DFT results

crystal; space group; method; calculated E_gap [eV]
half-Heusler ScPtSb; F-43m; GW (G0W0@PBE); 0.82